1. reaction CpH* → (Cp)* + H* on Si-terminated IrSi(011) (axes b < a < c): RPBE//rev-vdW-DF2 forward activation barrier from the adsorbed reactant 1.07 eV, apparent activation barrier, referenced to the gas-phase reactant 0.39 eV
2. scission of surface-bound Rh(PF3)2 into surface-bound Rh(PF3) and PF3 on Rh(111): r2SCAN+rVV10//rev-vdW-DF2 (remark: the same calculation in rev-vdW-DF2 missed its lab check; an earlier saddle may be higher; the slab's lower magnetic state isn't used; the top lies below the separated reactants or products) forward activation barrier from the adsorbed reactant -0.01 eV
3. bond scission in CH3OH* giving CH3* and OH* on C49-TiSi2(021) terminated by Si atoms (lattice constants a < c < b): optB88-vdW//rev-vdW-DF2 (remark: the same calculation in rev-vdW-DF2 missed its lab check; a structure isn't fully relaxed; a lower path, on which other bonds change too, may exist) forward activation barrier from the adsorbed reactant 0.63 eV, apparent activation barrier, referenced to the gas-phase reactant 0.11 eV
4. transfer of a 1,3-cyclohexadiene ligand from adsorbed RuO(chd) to the Ru(10-11) surface to leave adsorbed RuO, chd: 1,3-cyclohexadiene: RPBE//rev-vdW-DF2 (remark: the path may rise further; only an estimate, as no saddle converged) forward activation barrier from the adsorbed reactant 0.75 eV